First-principles data

| compound | space group | system | method | remark | smallest-magnitude principal value of the ¹³C hyperfine tensor [MHz] | A(¹³C) principal value (second largest in magnitude) [MHz] | largest-magnitude principal component of the carbon-13 HFC tensor [MHz] | core-polarization correction to the ¹³C Fermi-contact hyperfine coupling [MHz] |
|---|---|---|---|---|---|---|---|---|
| 4H-silicon carbide | P6_3mc | Si-Si pair (SiC–SiC), 4H polytype, charge +1, spin 1/2, on the hexagonal site of C and the hexagonal site of C, about Cs symmetry, nucleus: C with 4 Si at 1.81 to 1.92 Å, 3.21 Å from the atom with the most spin | hybrid DFT (HSE06) | - | -1.38 | -1.90 | 6.41 | -2.56 |
| C | Fd-3m | Mg on C's site next to O on C's site, charge 0, spin 1, about Cs symmetry, nucleus: C with 3 C at 1.49 to 1.50 Å and 1 Mg at 2.43 Å, with the most spin | hybrid DFT (HSE06) | the ground state is unsure | 33.8 | 34.2 | 150 | -46.1 |